Calculated properties

According to r²SCAN ΔSCF, chlorine on the sulfur site (ClS) in zinc-blende ZnS (charge +1, atom: Zn with 3 S at 2.28 to 2.29 Å and 1 Cl at 2.57 Å, 2.6 Å from the defect) (remark: such values missed their lab check, which had only other elements) has a Zn 2p binding energy shift with respect to the pristine bulk of 0.78 eV, an initial-state contribution to the Zn 2p core-level shift relative to the perfect crystal of 0.68 eV and a screening contribution to the Zn 2p binding-energy shift with respect to the pristine crystal of 0.10 eV.
At the HSE06 ΔSCF on r²SCAN geometries level, the metal atom (of those within 4 Å) whose 1s level changes most at interstitial H (charge +1) in amorphous In-Zn oxide (In:Zn = 1:2) (remark: not checked against measurements; a learned potential made the glass; without the cell's charged background, about 0.2 eV higher per unit of positive charge; some sites aren't minima in HSE06; some sites include a lasting rearrangement of the glass) shows a Zn 2p ⟨ΔE_b⟩ over 21 Zn sites (zero at the mean Zn binding energy of the film without defects) of 0.26 eV, a lowest shift in Zn 2p core-electron binding energy (ΔCEBE) among 21 zinc sites, measured from the zinc mean in the defect-free film of -0.24 eV, a shift in Zn 2p core-electron binding energy (ΔCEBE) from the Zn average of the film without defects, maximum of 21 zinc sites of 0.57 eV, an average Zn 2p binding energy shift of the 17 Zn atoms coordinated by 4 O, with respect to the Zn average in the defect-free film of 0.29 eV and an average Zn 2p binding energy shift of the 3 Zn atoms coordinated by 5 O, with respect to the Zn average in the defect-free film of 0.00 eV.
At the r²SCAN ΔSCF level, a vacancy–vacancy defect pair (VSe–VSe) in ZnSe (charge +2, atom: Zn with 3 Se at 2.36 to 2.38 Å, 3.1 Å from the defect) (remark: such values missed their lab check, which had only other elements) shows a Zn 2p binding energy shift with respect to the pristine bulk of 1.20 eV, an initial-state contribution to the Zn 2p core-level shift relative to the perfect crystal of 1.16 eV and a screening contribution to the Zn 2p binding-energy shift with respect to the pristine crystal of 0.04 eV.
At the r²SCAN ΔSCF level, a Zn atom (neighbours O at 1.94, 1.96, 2.00 and 2.03 Å; nearest metal Zn at 2.74 Å) in amorphous In-Zn oxide (In:Zn = 2:1) (defect-free, quenched sample 8) (remark: not checked against measurements; a learned potential made the glass) shows a Zn 2p chemical shift in binding energy, referenced to the average of all Zn sites in the defect-free film of -0.47 eV.